Computed values

1. As₄S₃ [No. 11]: an optimally tuned hybrid (PBE-based, with a spin-orbit correction) calculated excess of the least direct gap over the band gap, by the optimally tuned hybrid 0.15 eV
2. LiCs₂Ge₃As [No. 198]: HSE calculated least direct gap 2.29 eV, calculated band gap with spin-orbit coupling 2.26 eV, density 4.22 g/cm³, energy above competing phases 37 meV/atom